1. Y2Ni2Zn (Immm, #71), +0.75% shear, axes [100] and [010]: hybrid DFT (HSE06) average DOS within approximately ±0.2 eV of the Fermi level 0.492 states/eV per atom, energy relative to the unstrained structure 0.163 meV/atom, shearing stress (τ) 0.376 GPa